First-principles data

formula & symmetry & system & theory & remark & result \\
\hline
InGaZnO₄ & P2/m & V_In–Si_Ga center, Ga/Zn row ordering, q = -1, S = 1/2, In site (6 × O, mean distance 2.19 Å), ~C1 symmetry & r2SCAN on HSE06 geometries & - & combined contribution of all gallium atoms to the net spin magnetisation 0.00 electrons; combined contribution of all indium atoms to the net spin magnetisation -0.01 electrons; combined contribution of all oxygen atoms to the net spin magnetisation 0.99 electrons; combined contribution of all silicon atoms to the net spin magnetisation 0.00 electrons; combined contribution of all zinc atoms to the net spin magnetisation 0.03 electrons \\
α-quartz SiO2 & P3221 & interstitial Ag, net spin 1 μB at charge 0 and 0 μB at charge -1, in a metastable form at charge -1 & HSE06 & one charge is never the lowest (negative U); such values missed their lab check & reorganization energy in charge state 0, from the optimized geometry of charge state -1 1.35 eV; S (q = 0, from the q = -1 geometry) 34; effective vibrational quantum ħΩ at charge 0 along the generalized coordinate Q between charge states 0 and -1 32 meV; reorganization energy in charge state -1, from the optimized geometry of charge state 0 1.39 eV; S (q = -1, from the q = 0 geometry) 32; effective vibrational quantum ħΩ at charge -1 along the generalized coordinate Q between charge states 0 and -1 36 meV \\